Ti-substituted In₂O₃ (Ia-3, 6.25% of the In sublattice, dopant concentration 1.9×10²¹ cm⁻³), periodically repeated neutral dopants, site with 6 O neighbors and point symmetry 2, r2SCAN lattice constants of the pristine host, no SOC / LAK on r²SCAN geometries (remark: not checked against measurements; another form is close in energy, and other methods may prefer it) / electron Fermi energy (EF − Ec) with the donors replaced by host atoms and their electrons compensated by jellium: 1.660 eV
Si:As (Fd-3m, [As] = 3.9×10²⁰ cm⁻³, 0.781% of Si sites), regularly spaced neutral dopants, constrained to the pristine r2SCAN cell, no SO coupling / r2SCAN meta-GGA (remark: not checked against measurements) / electron Fermi energy (EF − Ec) with the donors replaced by host atoms and their electrons compensated by jellium: 0.163 eV
Ia-3 In₂O₃ with 9.5×10²⁰ Ge atoms/cm³ occupying 3.12% of the In positions, periodically repeated neutral dopants, site with 6 O neighbors and point symmetry -3, r2SCAN lattice constants of the pristine host, no SOC / r2SCAN meta-GGA (remark: not checked against measurements; another form is close in energy, and other methods may prefer it) / electron Fermi energy referenced to the conduction band edge: 1.207 eV
Sn-doped InGaZnO₄ (R3m, 25% of In sites substituted, 3.1×10²¹ cm⁻³), host crystal with unmixed Ga and Zn layers at its undoped r2SCAN lattice constants, regularly spaced neutral dopants, without spin-orbit effects / r2SCAN meta-GGA (remark: not checked against measurements) / electron Fermi energy (EF − Ec) with the donors replaced by host atoms and their electrons compensated by jellium: 1.997 eV
SnO₂ (P42/mnm) doped on the O site at an atomic ratio H/(H+O) of 2.08% (1.1×10²¹ cm⁻³), regularly spaced neutral dopants, constrained to the pristine r2SCAN cell, no SO coupling / LAK on r²SCAN geometries (remark: not checked against measurements) / electron Fermi energy (EF − Ec) with the donors replaced by host atoms and their electrons compensated by jellium: 1.253 eV
heavily doped GaAs (F-43m) with 1.56% substitution of Ga by Sn ([Sn] = 3.4×10²⁰ cm⁻³), regularly spaced neutral dopants, constrained to the pristine r2SCAN cell, no SO coupling / r2SCAN meta-GGA (remark: not checked against measurements; the sampled k-points may miss some valleys) / electron Fermi energy (EF − Ec) with the donors replaced by host atoms and their electrons compensated by jellium: 0.623 eV
Hf-doped InGaZnO₄ (R3m, 25% of Ga sites substituted, 3.1×10²¹ cm⁻³), host crystal with unmixed Ga and Zn layers at its undoped r2SCAN lattice constants, regularly spaced neutral dopants, without spin-orbit effects / HSE06 on r²SCAN geometries (remark: not checked against measurements) / rigid-band Fermi level above the CBM of the pristine host at the same electron density: 2.006 eV / N(EF) of the undoped host with rigid bands filled to the same electron concentration: 3.2e+21 per eV per cm³
Sn-doped InGaZnO₄ (R3m, 11.1% of In sites substituted, 1.4×10²¹ cm⁻³), host crystal with unmixed Ga and Zn layers at its undoped r2SCAN lattice constants, regularly spaced neutral dopants, without spin-orbit effects / LAK on r²SCAN geometries (remark: not checked against measurements) / electron Fermi energy referenced to the conduction band edge: 1.303 eV
β-Ga₂O₃:Nb (C2/m) with [Nb] = 3.2×10²¹ cm⁻³ (8.33% of the Ga sites), neutral dopants periodically arranged on Cs sites with 6-fold oxygen coordination, undoped lattice constants from r2SCAN, SOC omitted / LAK on r²SCAN geometries (remark: not checked against measurements; dopant states pin the Fermi level, so the carrier count is an estimate) / rigid-band Fermi level above the CBM of the pristine host at the same electron density: 0.517 eV / N(EF) of the undoped host with rigid bands filled to the same electron concentration: 9.3e+20 per eV per cm³
SnO₂ (P42/mnm) doped on the O site at an atomic ratio Cl/(Cl+O) of 2.08% (1.1×10²¹ cm⁻³), periodic neutral dopants on C2v sites, pristine r2SCAN cell, no SOC / TASK on r²SCAN geometries (remark: not checked against measurements; another form is close in energy, and other methods may prefer it) / rigid-band Fermi level above the CBM of the pristine host at the same electron density: 1.210 eV / N(EF) of the undoped host with rigid bands filled to the same electron concentration: 1.8e+21 per eV per cm³
GaN (P63mc) with Ge on 1.39% of the Ga sites (6.1×10²⁰ cm⁻³), periodic array of neutral dopants, at the undoped r2SCAN lattice, no spin-orbit coupling / r2SCAN meta-GGA (remark: not checked against measurements) / electron Fermi energy (EF − Ec) with the donors replaced by host atoms and their electrons compensated by jellium: 0.970 eV
ZnO (space group P63mc) with 2.08% Al occupancy of the Zn sites (8.8×10²⁰ Al atoms per cm³), regularly spaced neutral dopants, constrained to the pristine r2SCAN cell, no SO coupling / LAK on r²SCAN geometries (remark: not checked against measurements) / rigid-band Fermi level above the CBM of the pristine host at the same electron density: 1.024 eV / N(EF) of the undoped host with rigid bands filled to the same electron concentration: 1.7e+21 per eV per cm³
ZnO (space group P63mc) with 2.08% Si occupancy of the Zn sites (8.8×10²⁰ Si atoms per cm³), regularly spaced neutral dopants, constrained to the pristine r2SCAN cell, no SO coupling / HSE06 on r²SCAN geometries (remark: not checked against measurements) / rigid-band Fermi level above the CBM of the pristine host at the same electron density: 1.443 eV / N(EF) of the undoped host with rigid bands filled to the same electron concentration: 2.5e+21 per eV per cm³
arsenic-doped Si₃Ge (P-4m2) containing 3.8×10²⁰ cm⁻³ of substitutional As_Ge (3.12% of that sublattice), ordered-alloy model without spin-orbit coupling, periodic arrangement of neutral dopant atoms, undoped bulk r2SCAN cell dimensions / r2SCAN meta-GGA (remark: not checked against measurements) / rigid-band Fermi level above the CBM of the pristine host at the same electron density: 0.299 eV / N(EF) of the undoped host with rigid bands filled to the same electron concentration: 3.1e+21 per eV per cm³
β-Ga₂O₃:F (C2/m) with [F] = 3.2×10²¹ cm⁻³ (5.56% of the O sites), ordered neutral dopants, 3 Ga neighbors (1 tetrahedral), undoped-host lattice (r2SCAN), site sym. m, w/o SOC / HSE06 on r²SCAN geometries (remark: not checked against measurements; another form is close in energy, and other methods may prefer it) / electron Fermi energy referenced to the conduction band edge: 1.969 eV
InP (F-43m) with S on 3.12% of the P sites (6.1×10²⁰ cm⁻³), periodic array of neutral dopants, at the undoped r2SCAN+rVV10 lattice, no spin-orbit coupling / TASK on r²SCAN geometries (remark: not checked against measurements; the sampled k-points may miss some valleys) / electron Fermi energy (EF − Ec) with the donors replaced by host atoms and their electrons compensated by jellium: 0.738 eV